First-principles data

The (110) face of MnNiN$_2$ (I-42d) (slab thickness = 4.5 Å) was studied in PBEsol, where its workfunction equals 4.90 eV.

The (110) surface of Y3PdAg2 (P4/mmm) (5.0 Å film) was studied in r2SCAN, where its workfunction equals 3.12 eV.

The (111) face of VCr (Fd-3m) (slab thickness = 10.0 Å) was studied in r2SCAN, where its workfunction equals 4.09 eV.

The (110) face of PdNiSb (F-43m) (slab thickness = 10.4 Å) was studied in LDA, where its workfunction equals 5.00 eV.

The (001) surface of PtNiZn3 (C2/c) (8.6 Å film) was studied in r2SCAN, where its workfunction equals 4.82 eV.

The (010) face of Sc$_7$Ge$_2$Te$_2$ (Imm2) (slab thickness = 6.9 Å) was studied in PBEsol, where its workfunction equals 3.97 eV.

The (0001) surface of Ru4Rh (P-3m1) (21.3 Å film) was studied in HSE06, where its workfunction equals 4.96 eV.

The (100) face of LaPt$_2$Ge (Cmcm) (slab thickness = 10.2 Å) was studied in r²SCAN+rVV10, where its workfunction equals 3.73 eV.